Calculated properties

With r2SCAN+D3(BJ), we obtain for the point defect Ga_Zn (site 3 of 3) in CdZn5Te6 (R3, no. 146) (1 out of 20) (remark: doubtful: the moment doesn't fit the electron count, so bands are partly filled on this k-mesh) a total spin moment ms of the cell of 0.750 Bohr magnetons and a largest on-site spin moment of 0.186 Bohr magnetons.